1. ordered Ga₀.₈₇₅Al₀.₁₂₅As (No. 216), point defect Mn_{Ga}, Wyck. 4a, frac. coords. 0 0 0, most defect-favoring growth limit: r2SCAN with HSE06 band edges (remark: further charges may be stable) formation energy with Fermi level at valence band top (charge 0) 1.06 eV, formation energy with Fermi level at valence band top (charge -1) 1.35 eV
2. Li2GdIO6 (R-3): r2SCAN + spin-orbit coupling magnetic anisotropy constant -0.10 MJ/m³, magnetic anisotropy energy -0.074 meV per magnetic atom
3. Ca₂Pd₃Au (No. 166): DFT (r2SCAN) field gradient Vzz (Au) -30.8 ×10²¹ V/m², field gradient's asymmetry (Au) 0.00, quadrupole coupling size (Au) 408 MHz, highest NQR line (Au) 204 MHz
4. monoclinic BaSi₂O₅, hole transport: HSE06 + spin-orbit coupling (remark: The holes are so heavy that they may hop rather than move in bands, which the calculation assumes) highest power factor over relaxation time (300 K) 2.9 ×10¹⁰ W/(m K² s), highest power factor over relaxation time (600 K) 4.6 ×10¹⁰ W/(m K² s)
5. α-GeTe (R3m): HSE06 + spin-orbit coupling undoped Seebeck coefficient (a, 300 K) 244 μV/K, undoped Seebeck coefficient (a, 600 K) 137 μV/K, undoped Seebeck coefficient (a, 900 K) 68 μV/K, undoped Seebeck coefficient (c, 300 K) -500 μV/K, undoped Seebeck coefficient (c, 600 K) -256 μV/K, undoped Seebeck coefficient (c, 900 K) -183 μV/K
6. Cr3Pd2 (C2/m): DFT (r2SCAN) largest spin moment within a sphere 3.14 μB
7. ZrCoRuSn (No. 216): DFT (r2SCAN) lowest plasmon 16.06 eV
8. In2O3 (Pbcn), Al on In's site, in the growth that favours it most: r2SCAN with HSE06 band edges (remark: further charges may be stable) formation energy with Fermi level at valence band top (charge 0) 1.10 eV
9. Hf2Fe2Al (Cmmm): r2SCAN + spin-orbit coupling orbital moments (spins along c, Hf) -0.028 μB, orbital moments (spins along c, Al) -0.004 μB, orbital moments (spins along a, Hf) -0.023 μB, orbital moments (spins along a, Al) -0.003 μB
10. PbBr₂ (001) [Pnma] deposited on In₆WO₁₂ (0001) [R3̄]: r2SCAN+rVV10 with HSE06 band edges (remark: this method missed its lab check) conduction offset (film less substrate) 0.59 eV
11. FeCoPt (No. 194): r2SCAN + spin-orbit coupling orbital moments (spins along c, Fe) 0.071 μB, orbital moments (spins along c, Co) 0.036 μB, orbital moments (spins along a, Fe) 0.073 μB, orbital moments (spins along a, Co) 0.061 μB, orbital moments (spins along a, Pt) 0.072 μB
12. Tl3Y3USe8 (R-3m): r2SCAN+rVV10 electrons per atom (filled shells, Tl 6s) 1.9, band centre from the valence band top (filled shells, Tl 6s) -4.67 eV, electrons per atom (filled shells, Tl 6p) 0.9, electrons per atom (filled shells, Y 4d) 1.8, electrons per atom (filled shells, U 6d) 2.3, electrons per atom (filled shells, U 5f) 2.9
13. Sr2Mn2Cu15 (R-3m): r2SCAN + spin-orbit coupling magnetic anisotropy constant 0.034 MJ/m³, magnetic anisotropy energy 0.029 meV per magnetic atom
14. LaIrAl (Pnma), 193Ir Mössbauer spectrum: DFT (r2SCAN) quadrupole splitting (Ir) 4.78 mm/s, field gradient Vzz (Ir) 29.7 ×10²¹ V/m², field gradient's asymmetry (Ir) 0.51
15. RbSmO₂ (No. 166), point defect Eu_{Sm}, at the chemical potential limit most favorable to the defect: r2SCAN with HSE06 band edges formation energy with Fermi level in mid gap 0.01 eV
16. NiAlS₂ (No. 24): DFT (r2SCAN) rms displacement at 298 K (S, a) 0.088 Å, rms displacement at 298 K (S, b) 0.091 Å, rms displacement at 298 K (S, c) 0.090 Å
17. V2Pd9Au (P4/mmm): DFT (r2SCAN) quadrupole coupling size (Au) 62.7 MHz, highest NQR line (Au) 31.3 MHz
18. La₃Au₂Al₇ (No. 166), 197Au Mössbauer effect: DFT (r2SCAN) quadrupole splitting (Au) -1.65 mm/s, field gradient Vzz (Au) -15.6 ×10²¹ V/m², field gradient's asymmetry (Au) 0.00
19. beta-AgBiSe₂, point defect Biᵢ, at the chemical potential limit most favorable to the defect: r2SCAN with HSE06 band edges (remark: further charges may be stable) formation energy with Fermi level in mid gap 1.51 eV
20. SrCaAl (No. 12): DFT (r2SCAN) plasma frequency 1.68 eV, rms Fermi velocity 2.76 ×10⁵ m/s, resistivity times mean free path 52.8 ×10⁻¹⁶ Ω m², lowest plasma frequency 1.34 eV, highest plasma frequency 1.98 eV, resistivity times mean free path along best axis 38.9 ×10⁻¹⁶ Ω m²
21. full-Heusler Ni₂TiSn: MS2 net magnetic moment 0.00 μB/atom
22. Sc₃Ni₈Pt (No. 160): DFT (r2SCAN) field gradient Vzz (Pt) 1.08 ×10²¹ V/m², field gradient's asymmetry (Pt) 0.00
23. UNiSi (No. 62): DFT (r2SCAN) electrons per atom (filled shells, U 6d) 3.0, band centre from the Fermi level (filled shells, U 6d) -3.25 eV, electrons per atom (filled shells, U 5f) 2.9, band centre from the Fermi level (filled shells, U 5f) -0.94 eV, electrons per atom (filled shells, Ni 3d) 8.8, band centre from the Fermi level (filled shells, Ni 3d) -2.50 eV
24. M-type LuTaO₄, point defect V_{O}, Wyckoff site 8f, x = 0.25, y = 0.47, z = 0.22: DD-RSH-CAM transition level below conduction band (-1/-2) 0.61 eV
25. Cu₅AuGe₂ (No. 139): DFT (r2SCAN) field gradient Vzz (Au) -11.2 ×10²¹ V/m², field gradient's asymmetry (Au) 0.00, quadrupole coupling size (Au) 148 MHz, highest NQR line (Au) 73.8 MHz
26. Ge2Sb2S5 (P-3m1), holes: r2SCAN + spin-orbit coupling (remark: The undoped crystal's own electrons and holes change the coefficient by 10 μV/K or more up to 10²⁰ per cm³ at 300 K, up to 10²⁰ at 600 K and up to 10²¹ at 900 K, and the second set's often at heavier doping and lower temperature too. Those values, of which some even have their sign reversed, hang on the overlap, and on giving electrons and holes the same relaxation time. r2SCAN can close a real gap. HSE06 gives these bands a gap of 0.07 eV) highest power factor over relaxation time (300 K) 1.1 ×10¹⁰ W/(m K² s), highest power factor over relaxation time (900 K) 6.0 ×10¹⁰ W/(m K² s)
27. LaFe₂Al₉ (No. 191): r2SCAN + spin-orbit coupling magnetic anisotropy constant 0.090 MJ/m³, magnetic anisotropy energy 0.059 meV per magnetic atom
28. MgCoAs (No. 62): r2SCAN + spin-orbit coupling orbital moments (spins along a, Co) 0.047 μB, orbital moments (spins along b, Co) 0.047 μB
29. Pt₂Cu₂Au₃ (No. 2): DFT (r2SCAN) field gradient Vzz (Pt) 1.94 ×10²¹ V/m², field gradient's asymmetry (Pt) 0.63
30. Ag₂BiInS₄ (No. 31): r2SCAN+rVV10 rms displacement at 298 K (In, a) 0.129 Å, rms displacement at 298 K (In, b) 0.160 Å, rms displacement at 298 K (In, c) 0.148 Å, rms displacement at 298 K (S, a) 0.132 Å, rms displacement at 298 K (S, b) 0.160 Å, rms displacement at 298 K (S, c) 0.166 Å
31. Pd₂Pt (No. 164): r2SCAN + spin-orbit coupling magnetic anisotropy constant 1.30 MJ/m³, magnetic anisotropy energy 0.12 meV per magnetic atom, magnetic anisotropy field 11 T, magnetic hardness parameter 4.36, bound on the energy product 17 kJ/m³
32. Ca₆GaN₅ (No. 193), point defect Fe_{Ga}, at the chemical potential limit most favorable to the defect: r2SCAN with HSE06 band edges (remark: further charges may be stable) formation energy with Fermi level at valence band top (charge +3) -1.42 eV